- Ag at the Σ13 symmetric tilt grain boundary of hcp Ru with boundary plane (31-40) and tilt axis [0001], substituted for the most compressed Ru atom, one solute atom per 0.83 nm² of grain boundary: r²SCAN (remark: this method missed its lab check) E_seg vs. substitutional solute in bulk Ru (E_seg < 0: segregation favored) -0.12 eV
- Sn at the coincidence interface of Ru(0001) with N-terminated TiN(111), one solute atom per 1.01 nm², matched at 16:13 surface cells, rotated by 13.9°, TiN strained by 0.3% and 0.3%: r²SCAN (remark: not checked against measurements; an idealized interface, with no sites tried inside the TiN) solute segregation energy to the lowest-energy site from a substitutional site in bulk Ru (negative if bound) -0.29 eV
- Al at the coincidence-site interface formed by Ru(0001) and 3C-SiC(111) with Si termination, one solute atom per 0.76 nm², with SiC strained 1.4% and 1.4% to fit a 4:3 surface-cell match at 30° rotation: PBEsol (remark: not checked against measurements; an idealized interface, with no sites tried inside the SiC) solute segregation energy to the lowest-energy site from a substitutional site in bulk Ru (negative if bound) -0.58 eV